DFT results

crystal & method & remark & nearest-neighbour distance to Ag at the foot of the step [Å] & Bader charge at the foot of the step [e] & magnitude of the Hirshfeld-partitioned spin moment at the step foot [Bohr magnetons] \\
\hline
single Ir atom adsorbed at the B step edge (triangular microfacet) of Ag(111) & r2SCAN+rVV10 & the adatom is metastable, as it's lower once it enters or rearranges the surface; functionals disagree on its spin & 2.61 & -0.37 & 1.03 \\